Relaxed structures from a DFT study of As on Ga's site at the P core of the 90° Shockley partial in GaP (F-43m)

They can include metastable forms and reference structures, such as a clean host or a free molecule. Learned potentials proposed many of the starting structures, and made any amorphous part.

The defect in the dipole's cell (AsGa287P288, charge -2), relaxed in r2SCAN:
576
Lattice="18.8726 -18.9398 0.0166 21.1277 18.9398 -0.0294 0 0 15.4207" pbc="T T T"
Ga 21.838 -15.373 0.014
P 21.748 -13.008 0.009
Ga 17.278 -12.244 0.009
P 10.549 -9.896 0.012
P 17.266 -9.874 0.008
P 23.931 -9.82 0.004
Ga 19.5 -9.078 0.007
P 19.546 -6.713 0.009
P 26.191 -6.678 0.007
Ga 8.269 -5.881 0.013
Ga 15.097 -5.915 0.001
Ga 21.777 -5.912 0.007
Ga 28.412 -5.891 0.02
P 34.87 -3.674 0.008
P 15.227 -3.551 -0.002
P 21.901 -3.551 0.007
P 8.182 -3.518 0.013
P 28.536 -3.521 0.037
Ga 3.666 -2.751 0.013
Ga 17.497 -2.765 0.004
Ga 24.133 -2.746 0.003
P 17.823 -0.414 0.004
P 24.425 -0.391 -0.007
Ga 1.067 0.397 0.018
Ga 7.596 0.397 0.049
Ga 20.053 0.399 -0.008
P 34.03 2.623 0.006
P 20.32 2.755 0.001
P 27.007 2.753 0.008
P 13.805 2.888 -0.006
Ga 15.996 3.606 0.002
Ga 22.558 3.562 0.002
P 29.402 5.83 0.013
P 16.069 5.947 0.006
P 22.673 5.923 0
Ga 31.655 6.633 -0.012
Ga 18.275 6.718 -0.001
Ga 24.912 6.711 0.004
P 11.668 9.069 -0.013
P 18.299 9.067 0.001
P 24.952 9.077 -0.003
Ga 13.879 9.831 0.019
Ga 20.506 9.867 -0.006
Ga 27.191 9.864 0.002
P 20.473 12.224 -0.01
P 27.168 12.234 -0.01
Ga 16.066 12.938 -0.001
Ga 22.684 13.022 -0.013
P 22.582 15.381 -0.021
Ga 18.147 16.14 -0.01
P 3.314 -0.396 0.07
Ga 29.321 3.425 0.071
P 13.86 12.172 0.052
Ga 30.776 -2.733 0.226
Ga 13.382 0.589 0.236
P 31.463 -0.478 0.799
Ga 11.159 0.589 1.297
P 11.774 -3.435 1.789
P 33.455 -0.646 1.776
P 10.545 2.835 1.827
P 16.307 -16.186 1.928
Ga 18.521 -15.38 1.936
P 18.418 -13.019 1.934
P 25.039 -12.971 1.915
Ga 13.894 -12.278 1.936
Ga 20.636 -12.225 1.934
P 13.903 -9.884 1.931
P 20.613 -9.863 1.933
P 27.222 -9.843 1.917
Ga 16.147 -9.082 1.938
Ga 22.828 -9.06 1.933
Ga 29.443 -9.114 1.927
Ga 9.439 -9.045 1.942
P 29.446 -6.782 1.933
P 16.195 -6.706 1.942
P 22.867 -6.703 1.933
P 9.453 -6.642 1.934
Ga 18.443 -5.921 1.938
Ga 25.087 -5.918 1.93
Ga 11.712 -5.825 1.872
P 18.57 -3.555 1.945
P 25.187 -3.559 1.926
P 4.836 -3.525 1.947
Ga 20.819 -2.752 1.934
Ga 27.406 -2.786 1.931
Ga 14.124 -2.704 1.906
P 21.095 -0.395 1.937
P 27.711 -0.433 1.88
Ga 23.339 0.416 1.913
Ga 37.791 0.396 1.901
P 4.069 2.768 1.923
P 17.03 2.754 1.929
P 23.656 2.768 1.934
Ga 32.801 3.385 1.917
Ga 6.237 3.62 1.891
Ga 19.243 3.552 1.932
Ga 12.707 3.676 1.9
P 32.779 5.806 1.914
P 19.354 5.912 1.928
P 26.031 5.918 1.934
P 12.757 6.004 1.925
Ga 14.974 6.719 1.931
Ga 21.572 6.717 1.928
Ga 28.3 6.663 1.949
Ga 8.366 6.757 1.875
P 14.986 9.059 1.942
P 21.613 9.079 1.924
P 28.33 9.06 1.927
Ga 17.193 9.835 1.933
Ga 23.837 9.879 1.923
P 17.166 12.179 1.934
P 23.817 12.244 1.918
Ga 19.357 12.996 1.922
Ga 26.045 13.05 1.919
P 19.263 15.35 1.914
Ga 21.446 16.167 1.908
P 21.144 18.528 1.915
Ga 31.649 -6.035 2.027
Ga 33.815 -2.954 1.971
Ga 7.066 -2.681 1.979
P 14.628 -0.387 1.979
Ga 4.458 0.412 1.982
Ga 16.824 0.39 1.956
P 30.452 2.633 2.029
Ga 25.93 3.55 1.952
P 6.744 -0.324 2.101
P 31.63 -3.712 2.153
Ga 29.936 0.285 2.36
P 11.312 -0.35 3.523
Ga 34.393 0.359 3.724
P 12.815 -6.641 3.834
Ga 10.759 -2.645 3.769
P 24.392 -0.399 3.839
P 36.675 -0.423 3.788
Ga 26.618 0.382 3.766
P 34.05 2.713 3.825
P 13.731 2.766 3.817
P 7.276 2.895 3.841
Ga 36.287 3.537 3.822
Ga 9.472 3.666 3.772
P 9.461 6.006 3.797
Ga 31.672 6.662 3.844
P 24.971 9.104 3.848
Ga 27.216 9.906 3.846
P 20.469 12.211 3.849
P 27.224 12.295 3.841
Ga 22.678 13.014 3.844
P 22.573 15.372 3.837
Ga 18.16 16.159 3.837
P 19.642 -16.176 3.866
Ga 21.846 -15.376 3.87
P 15.063 -13.034 3.86
P 21.74 -13.018 3.863
Ga 17.294 -12.237 3.861
Ga 23.944 -12.221 3.857
P 10.557 -9.876 3.868
P 17.277 -9.87 3.861
P 23.91 -9.869 3.859
Ga 19.507 -9.078 3.861
Ga 26.119 -9.098 3.851
Ga 12.791 -9.037 3.851
P 26.126 -6.759 3.859
P 19.553 -6.714 3.861
Ga 28.349 -6.067 3.86
Ga 15.082 -5.881 3.868
Ga 21.78 -5.913 3.859
Ga 8.343 -5.775 3.868
P 28.341 -3.75 3.85
P 34.893 -3.663 3.902
P 21.902 -3.553 3.857
P 15.178 -3.509 3.878
P 8.365 -3.36 3.874
Ga 3.648 -2.76 3.866
Ga 24.131 -2.756 3.85
Ga 17.47 -2.746 3.871
P 3.318 -0.401 3.868
P 17.801 -0.396 3.926
Ga 1.09 0.404 3.851
Ga 13.521 0.386 3.89
Ga 20.046 0.402 3.887
P 27.055 2.725 3.875
P 20.323 2.759 3.861
Ga 15.94 3.54 3.85
Ga 29.394 3.461 3.945
Ga 22.56 3.568 3.857
P 16.039 5.9 3.857
P 22.681 5.933 3.853
P 29.415 5.858 3.901
Ga 18.252 6.687 3.855
Ga 24.92 6.732 3.854
Ga 11.667 6.756 3.851
P 18.289 9.041 3.856
P 11.665 9.089 3.856
Ga 13.891 9.803 3.88
Ga 20.496 9.853 3.853
P 13.885 12.131 3.911
Ga 16.073 12.935 3.874
Ga 30.473 -2.918 4.065
Ga 7.731 0.589 4.101
P 29.87 -0.622 4.63
Ga 9.948 0.583 5.166
P 27.806 -0.592 5.55
P 33.483 -0.473 5.669
Ga 37.763 0.393 5.722
P 10.514 2.831 5.684
Ga 8.368 6.745 5.742
P 16.298 -16.185 5.788
Ga 18.519 -15.386 5.794
P 18.415 -13.022 5.794
P 25.035 -12.973 5.799
Ga 13.941 -12.226 5.787
Ga 20.634 -12.231 5.793
P 20.606 -9.869 5.792
P 27.221 -9.851 5.78
P 13.925 -9.849 5.778
Ga 16.166 -9.067 5.788
Ga 22.821 -9.072 5.786
Ga 29.438 -9.104 5.804
Ga 9.441 -9.036 5.795
P 29.438 -6.77 5.81
P 16.211 -6.7 5.784
P 22.852 -6.716 5.79
P 9.453 -6.638 5.796
Ga 31.654 -6.049 5.847
Ga 18.456 -5.917 5.789
Ga 25.071 -5.95 5.788
Ga 11.71 -5.823 5.781
P 4.814 -3.55 5.786
P 18.586 -3.557 5.786
P 25.144 -3.598 5.789
P 11.763 -3.431 5.78
Ga 27.359 -2.901 5.768
Ga 20.834 -2.754 5.788
Ga 33.757 -2.839 5.78
Ga 7.03 -2.696 5.785
Ga 14.083 -2.681 5.828
P 21.14 -0.401 5.793
Ga 4.303 0.403 5.827
Ga 16.664 0.4 5.846
Ga 23.369 0.419 5.775
P 4.059 2.771 5.787
P 17.005 2.753 5.788
P 23.66 2.774 5.781
Ga 19.23 3.543 5.782
Ga 32.923 3.524 5.785
Ga 6.237 3.619 5.791
Ga 12.715 3.584 5.752
Ga 25.928 3.559 5.768
P 12.744 5.94 5.767
P 19.347 5.906 5.784
P 26.03 5.929 5.778
P 32.838 5.899 5.772
Ga 14.96 6.688 5.788
Ga 21.567 6.711 5.778
Ga 28.286 6.713 5.793
P 14.985 9.03 5.802
P 21.61 9.072 5.779
P 28.324 9.093 5.78
Ga 17.193 9.814 5.787
Ga 23.833 9.872 5.774
P 17.177 12.159 5.789
P 23.81 12.233 5.77
Ga 19.361 13.001 5.776
Ga 26.036 13.032 5.765
P 19.268 15.361 5.766
Ga 21.453 16.176 5.767
P 21.151 18.539 5.75
P 31.628 -3.716 5.91
P 6.49 -0.38 5.859
P 14.372 -0.327 5.95
P 30.684 2.696 5.876
Ga 31.333 0.39 6.139
P 9.799 -0.371 7.373
Ga 10.408 -2.666 7.619
P 24.515 -0.395 7.643
Ga 34.533 0.34 7.592
Ga 26.817 0.398 7.596
Ga 9.488 3.637 7.629
P 19.634 -16.177 7.728
Ga 21.838 -15.375 7.728
P 15.064 -13.026 7.721
P 21.744 -13.011 7.723
Ga 17.295 -12.23 7.724
Ga 23.94 -12.181 7.716
P 10.559 -9.865 7.726
P 17.275 -9.862 7.721
P 23.922 -9.831 7.716
Ga 12.801 -9.059 7.71
Ga 19.507 -9.072 7.721
Ga 26.139 -9.056 7.707
P 12.845 -6.678 7.69
P 19.551 -6.707 7.722
P 26.168 -6.704 7.718
Ga 8.271 -5.878 7.726
Ga 15.104 -5.906 7.715
Ga 21.781 -5.91 7.721
Ga 28.389 -5.945 7.736
P 34.864 -3.657 7.69
P 28.454 -3.584 7.73
P 8.184 -3.516 7.726
P 15.232 -3.544 7.712
P 21.907 -3.546 7.721
Ga 3.671 -2.751 7.728
Ga 17.503 -2.76 7.719
Ga 24.141 -2.746 7.716
P 17.827 -0.41 7.718
P 36.755 -0.43 7.67
Ga 1.069 0.399 7.739
Ga 20.059 0.399 7.706
P 34.068 2.694 7.706
P 7.328 2.782 7.698
P 20.318 2.756 7.709
P 27.089 2.751 7.662
P 13.802 2.889 7.707
Ga 29.404 3.498 7.731
Ga 36.291 3.544 7.702
Ga 15.993 3.607 7.717
Ga 22.554 3.564 7.701
P 16.067 5.948 7.721
P 22.671 5.926 7.706
P 29.416 5.885 7.707
P 9.457 5.98 7.666
Ga 11.667 6.728 7.695
Ga 18.274 6.715 7.713
Ga 24.909 6.718 7.701
Ga 31.674 6.676 7.702
P 11.665 9.067 7.709
P 18.301 9.063 7.717
P 24.951 9.083 7.703
Ga 13.885 9.803 7.728
Ga 20.507 9.867 7.707
Ga 27.189 9.876 7.708
P 20.477 12.224 7.705
P 27.169 12.243 7.7
Ga 16.064 12.939 7.7
Ga 22.688 13.024 7.701
P 22.588 15.382 7.695
Ga 18.146 16.144 7.688
P 3.316 -0.396 7.786
Ga 7.598 0.397 7.762
P 13.871 12.138 7.755
Ga 30.688 -2.905 7.887
Ga 13.38 0.59 7.951
P 31.288 -0.616 8.297
Ga 11.158 0.589 9.011
P 33.32 -0.606 9.363
P 11.776 -3.433 9.502
P 10.544 2.835 9.54
P 25.039 -12.969 9.629
Ga 13.897 -12.275 9.65
P 13.905 -9.882 9.645
P 20.615 -9.861 9.647
P 27.219 -9.84 9.633
Ga 22.831 -9.057 9.648
P 22.872 -6.699 9.647
P 9.455 -6.639 9.65
Ga 25.092 -5.91 9.646
Ga 11.714 -5.823 9.587
P 25.199 -3.551 9.644
Ga 33.78 -2.921 9.621
Ga 14.126 -2.703 9.619
Ga 20.833 -2.749 9.649
P 21.138 -0.395 9.631
P 27.695 -0.425 9.577
Ga 23.405 0.409 9.589
Ga 37.755 0.391 9.622
P 4.07 2.769 9.637
P 17.031 2.755 9.642
P 23.668 2.766 9.616
Ga 32.804 3.392 9.63
Ga 25.938 3.547 9.597
Ga 6.237 3.622 9.605
Ga 19.244 3.552 9.642
Ga 12.706 3.677 9.613
P 32.782 5.812 9.623
P 19.355 5.911 9.64
P 26.035 5.918 9.618
P 12.757 6.004 9.64
Ga 14.974 6.721 9.648
Ga 21.573 6.716 9.636
Ga 28.294 6.69 9.641
Ga 8.365 6.76 9.591
P 21.614 9.078 9.636
P 28.328 9.078 9.633
Ga 17.19 9.84 9.641
Ga 23.839 9.878 9.633
P 17.16 12.186 9.638
P 23.818 12.242 9.631
Ga 19.353 13 9.63
Ga 26.046 13.049 9.633
P 19.254 15.354 9.618
Ga 21.439 16.169 9.617
P 21.119 18.529 9.62
P 16.305 -16.187 9.655
Ga 18.521 -15.38 9.658
P 18.417 -13.018 9.652
Ga 20.636 -12.224 9.65
Ga 16.15 -9.08 9.651
Ga 29.436 -9.104 9.651
Ga 9.441 -9.04 9.66
P 29.435 -6.768 9.664
P 16.199 -6.704 9.655
Ga 31.655 -6.076 9.721
Ga 18.448 -5.918 9.652
P 18.58 -3.552 9.658
P 4.837 -3.526 9.662
Ga 27.422 -2.781 9.661
Ga 7.067 -2.681 9.693
P 14.63 -0.386 9.692
Ga 4.459 0.412 9.696
Ga 16.826 0.391 9.668
P 30.442 2.685 9.684
P 14.984 9.061 9.663
P 31.639 -3.764 9.807
P 6.746 -0.324 9.814
Ga 29.875 0.369 9.855
P 11.312 -0.35 11.236
P 12.813 -6.65 11.547
Ga 10.759 -2.645 11.482
P 24.417 -0.388 11.547
P 36.618 -0.436 11.486
Ga 34.276 0.267 11.548
Ga 26.642 0.432 11.49
P 34.003 2.641 11.536
P 13.734 2.765 11.528
Ga 36.244 3.502 11.545
Ga 9.473 3.669 11.485
P 9.463 6.009 11.51
P 22.565 15.371 11.546
Ga 18.137 16.158 11.537
P 19.644 -16.175 11.58
Ga 21.848 -15.37 11.583
P 15.04 -13.063 11.574
P 21.747 -13.01 11.576
Ga 17.276 -12.251 11.578
Ga 23.951 -12.205 11.57
P 10.554 -9.894 11.582
P 17.27 -9.881 11.574
P 23.926 -9.847 11.572
Ga 19.503 -9.081 11.575
Ga 26.136 -9.057 11.566
Ga 12.784 -9.05 11.566
P 19.556 -6.716 11.574
P 26.161 -6.707 11.575
Ga 15.079 -5.886 11.58
Ga 21.786 -5.908 11.575
Ga 28.378 -5.949 11.59
Ga 8.342 -5.777 11.583
P 28.444 -3.603 11.591
P 34.862 -3.638 11.575
P 15.18 -3.513 11.589
P 21.921 -3.547 11.574
P 8.365 -3.361 11.587
Ga 3.642 -2.761 11.577
Ga 17.472 -2.747 11.58
Ga 24.157 -2.745 11.577
P 3.31 -0.401 11.575
P 17.816 -0.397 11.63
Ga 1.079 0.402 11.556
Ga 13.522 0.386 11.601
Ga 20.068 0.398 11.583
P 20.334 2.756 11.564
P 27.006 2.768 11.551
P 7.278 2.896 11.553
Ga 15.942 3.543 11.563
Ga 29.309 3.493 11.59
Ga 22.573 3.559 11.554
P 16.04 5.903 11.572
P 22.686 5.926 11.558
P 29.394 5.875 11.587
Ga 31.662 6.636 11.561
Ga 18.253 6.691 11.566
Ga 24.926 6.72 11.553
Ga 11.668 6.762 11.564
P 18.287 9.046 11.565
P 11.665 9.097 11.571
P 24.973 9.095 11.556
Ga 13.887 9.822 11.599
Ga 20.495 9.854 11.562
Ga 27.216 9.901 11.561
P 13.872 12.152 11.636
P 20.465 12.212 11.557
P 27.223 12.291 11.555
Ga 16.058 12.962 11.567
Ga 22.674 13.013 11.554
Ga 30.627 -2.788 11.709
P 30.959 -0.464 11.682
Ga 7.733 0.59 11.812
Ga 9.949 0.584 12.877
P 27.698 -0.365 13.42
Ga 37.737 0.372 13.423
P 10.517 2.832 13.394
P 16.282 -16.202 13.498
Ga 18.505 -15.393 13.504
P 18.411 -13.027 13.504
P 25.04 -12.966 13.509
Ga 13.879 -12.302 13.499
Ga 20.633 -12.227 13.504
P 13.896 -9.903 13.488
P 20.614 -9.862 13.502
P 27.227 -9.835 13.49
Ga 16.142 -9.097 13.498
Ga 22.832 -9.052 13.497
Ga 29.439 -9.076 13.511
Ga 9.438 -9.048 13.507
P 16.199 -6.722 13.493
P 22.878 -6.691 13.502
P 29.445 -6.738 13.52
P 9.451 -6.647 13.507
Ga 18.446 -5.929 13.498
Ga 25.102 -5.895 13.504
Ga 11.707 -5.829 13.491
P 4.811 -3.553 13.495
P 18.582 -3.565 13.495
P 25.225 -3.532 13.511
P 11.762 -3.435 13.49
Ga 20.831 -2.759 13.496
Ga 33.812 -2.799 13.51
Ga 7.027 -2.697 13.495
Ga 14.082 -2.684 13.537
Ga 27.46 -2.749 13.522
P 33.355 -0.529 13.503
P 21.139 -0.404 13.5
Ga 4.3 0.403 13.532
Ga 16.671 0.398 13.549
Ga 23.369 0.417 13.485
P 30.403 2.582 13.522
P 4.064 2.773 13.497
P 17.012 2.752 13.496
P 23.653 2.771 13.492
Ga 32.813 3.311 13.498
Ga 19.239 3.542 13.489
Ga 6.24 3.624 13.501
Ga 12.718 3.584 13.462
Ga 25.912 3.563 13.492
P 32.763 5.759 13.484
P 12.747 5.94 13.475
P 19.351 5.905 13.492
P 26.024 5.928 13.492
Ga 14.959 6.698 13.5
Ga 21.573 6.706 13.487
Ga 28.284 6.69 13.513
Ga 8.371 6.757 13.452
P 14.981 9.043 13.517
P 21.611 9.069 13.487
P 28.324 9.076 13.495
Ga 17.188 9.829 13.492
Ga 23.836 9.864 13.484
P 17.163 12.174 13.488
P 23.808 12.227 13.479
Ga 19.351 13.003 13.483
Ga 26.034 13.028 13.477
P 19.25 15.359 13.471
Ga 21.437 16.175 13.472
P 21.138 18.538 13.451
Ga 31.644 -5.969 13.571
P 31.648 -3.639 13.638
P 6.488 -0.38 13.567
P 14.377 -0.329 13.657
As 30.036 0.173 13.679
P 9.797 -0.373 15.082
Ga 10.406 -2.668 15.327
Ga 34.541 0.265 15.309
Ga 9.489 3.639 15.337
P 19.636 -16.178 15.431
P 15.044 -13.051 15.428
Ga 23.944 -12.173 15.424
Ga 12.789 -9.079 15.417
Ga 26.149 -9.036 15.416
P 12.839 -6.693 15.397
P 36.786 -0.44 15.394
Ga 26.673 0.412 15.385
P 7.33 2.783 15.406
Ga 36.245 3.515 15.401
P 9.459 5.982 15.372
Ga 11.669 6.73 15.399
